Calculated properties

## the reaction CC(O)CHC(CF2)O* → CC(O)CHC(CF)O* + F* on Al/Cu-terminated η2-CuAl(001) (axes b < c < a)
optB88-vdW//rev-vdW-DF2 results
remark: not checked against measurements; the surface itself rearranges
reaction energy (each species adsorbed separately): -1.72 eV

## H-terminated Ge(001)-(2×1), reaction GeH4(g) + H* → GeH3* + H2(g) (exchange with a surface group; the molecule's Ge atom gives one of its own H atoms to the leaving group, and takes the surface's) at a surface Sn atom next to Ge, 2.56 nm² slab cell
ωB97M-V//r2SCAN+rVV10 with a CCSD(T) cluster correction results
remark: not checked against measurements; the path's product lies well above the lowest
reaction energy (from the separated reactants to the separated products): 0.73 eV
reaction energy (from the separated reactants to the adsorbed products, before desorption): 0.65 eV
desorption energy of the gaseous product: 0.08 eV